Calculated properties

| crystal | symmetry | method | energy of mixing from TiAl and TiAg in the P4/mmm structure [meV/atom] |
|---|---|---|---|
| Ag1 Al1 Ti2 | P4/mmm | RPA@r²SCAN | 2.579 |